First-principles data

Q: What does DFT-r2SCAN give for O4 Si1 Ti1 (P2/c) (remark: without LO-TO splitting)?
A: The highest Γ-point phonon frequency is 867 cm⁻¹.

Q: What does DFT-r2SCAN give for CsCl-type IrAl (+2.25% (110) biaxial strain) (remark: without LO-TO splitting)?
A: The highest Γ-point phonon frequency is 304 cm⁻¹.

Task: estimate the DFT-PBEsol result for Br5 Cl1 Hf1 Rb2 (I4mm) (remark: without LO-TO splitting).
Answer: highest Γ-point phonon frequency 291 cm⁻¹

Q: What does DFT-r2SCAN give for Ir3 Mn2 Rh1 Ta2 (Fmmm) (remark: without LO-TO splitting)?
A: The highest Γ-point phonon frequency is 246 cm⁻¹.